When K₂Ba₆Ge₄Te₅ (C2, monoclinic) is calculated with r2SCAN+rVV10, the E_form is -1.27 eV/atom.

We ran hybrid DFT (HSE06) on Mg₂ZnTe₃O₁₂ (P-31m, trigonal) and found that its E_form is -1.39 eV/atom.

We ran r2SCAN+rVV10 on CaHgSn₂As₂ (P-3m1, trigonal) and found that its E_form is -0.49 eV/atom.

We ran DFT (r2SCAN) on RbAgMgSnO₄ (P2₁/c, monoclinic) and found that its E_form is -1.76 eV/atom.